Computed values

V2AlC MAX phase, averaged over orientations, single crystal with fully diffuse surfaces by PBEsol + a Boltzmann size-effect model (remark: not checked against measurements; its bulk resistivity comes from a calculation that missed its lab check) -> thin-film resistivity at 295 K (5 nm thick) 41.3 μΩ cm, thin-film resistivity at 295 K (10 nm thick) 32.6 μΩ cm, thin-film resistivity at 295 K (20 nm thick) 27.9 μΩ cm, thin-film resistivity at 295 K (50 nm thick) 25.3 μΩ cm
LuNi2Ge2 in I4/mmm, (001) top surface, current along [100], single crystal with fully diffuse surfaces by r²SCAN + a Boltzmann size-effect model (remark: not checked against measurements; its bulk resistivity comes from a calculation that missed its lab check) -> thin-film resistivity at 295 K (5 nm thick) 44.9 μΩ cm, thin-film resistivity at 295 K (10 nm thick) 38.1 μΩ cm, thin-film resistivity at 295 K (20 nm thick) 34.2 μΩ cm
Ru2Al3 in I4/mmm, (001) top surface, current along [100], single crystal with fully diffuse surfaces by r²SCAN + a Boltzmann size-effect model (remark: not checked against measurements; its bulk resistivity comes from a calculation that missed its lab check) -> thin-film resistivity at 295 K (5 nm thick) 11.2 μΩ cm, thin-film resistivity at 295 K (10 nm thick) 8.80 μΩ cm, thin-film resistivity at 295 K (20 nm thick) 7.50 μΩ cm
Pd2Be in I4/mmm, (100) top surface, current in that plane and perpendicular to [010], single crystal with fully diffuse surfaces by r²SCAN + a Boltzmann size-effect model (remark: not checked against measurements; its bulk resistivity comes from a calculation that missed its lab check) -> thin-film resistivity at 295 K (5 nm thick) 17.5 μΩ cm, thin-film resistivity at 295 K (10 nm thick) 11.1 μΩ cm, thin-film resistivity at 295 K (20 nm thick) 7.76 μΩ cm
LiIr in P-6m2, (10-10) top surface, current in that plane and perpendicular to [-12-10], single crystal with fully diffuse surfaces by r²SCAN + a Boltzmann size-effect model (remark: not checked against measurements; its bulk resistivity comes from a calculation that missed its lab check) -> thin-film resistivity at 295 K (5 nm thick) 2800 μΩ cm, thin-film resistivity at 295 K (10 nm thick) 2060 μΩ cm, thin-film resistivity at 295 K (20 nm thick) 1630 μΩ cm
Ta3AlC2 in P6_3/mmc, (10-11) top surface, current along [-12-10], single crystal with fully diffuse surfaces by r²SCAN + a Boltzmann size-effect model (remark: not checked against measurements; its bulk resistivity comes from a calculation that missed its lab check) -> thin-film resistivity at 295 K (5 nm thick) 80.9 μΩ cm, thin-film resistivity at 295 K (10 nm thick) 55.5 μΩ cm, thin-film resistivity at 295 K (20 nm thick) 40.8 μΩ cm
Li5Ni3N3 in P-62m, (0001) top surface, current in that plane and perpendicular to [11-20], single crystal with fully diffuse surfaces by r²SCAN + a Boltzmann size-effect model (remark: not checked against measurements; its bulk resistivity comes from a calculation that missed its lab check) -> thin-film resistivity at 295 K (5 nm thick) 804 μΩ cm, thin-film resistivity at 295 K (10 nm thick) 419 μΩ cm, thin-film resistivity at 295 K (20 nm thick) 227 μΩ cm
D019 MoRh3, (0001) top surface, current in that plane and perpendicular to [11-20], single crystal with fully diffuse surfaces by r²SCAN + a Boltzmann size-effect model (remark: not checked against measurements; its bulk resistivity comes from a calculation that missed its lab check) -> thin-film resistivity at 295 K (5 nm thick) 27.7 μΩ cm, thin-film resistivity at 295 K (10 nm thick) 23.9 μΩ cm, thin-film resistivity at 295 K (20 nm thick) 21.8 μΩ cm
FeSi-type PtAl, (111) top surface, current in that plane and perpendicular to [10-1], single crystal with fully diffuse surfaces by r²SCAN + a Boltzmann size-effect model (remark: not checked against measurements; its bulk resistivity comes from a calculation that missed its lab check; leaves out conduction by topological surface states) -> thin-film resistivity at 295 K (5 nm thick) 60.2 μΩ cm, thin-film resistivity at 295 K (10 nm thick) 42.1 μΩ cm, thin-film resistivity at 295 K (20 nm thick) 32.1 μΩ cm
LaNi2Si in R-3m, averaged over orientations, single crystal with fully diffuse surfaces by PBEsol + a Boltzmann size-effect model (remark: not checked against measurements; its bulk resistivity comes from a calculation that missed its lab check) -> thin-film resistivity at 295 K (5 nm thick) 39.0 μΩ cm, thin-film resistivity at 295 K (10 nm thick) 31.7 μΩ cm, thin-film resistivity at 295 K (20 nm thick) 28.0 μΩ cm, thin-film resistivity at 295 K (50 nm thick) 25.9 μΩ cm
PdIn in Pm-3m, (001) top surface, current along [100], single crystal with fully diffuse surfaces by r²SCAN + a Boltzmann size-effect model (remark: not checked against measurements; its bulk resistivity comes from a calculation that missed its lab check) -> thin-film resistivity at 295 K (5 nm thick) 21.1 μΩ cm, thin-film resistivity at 295 K (10 nm thick) 15.8 μΩ cm, thin-film resistivity at 295 K (20 nm thick) 12.9 μΩ cm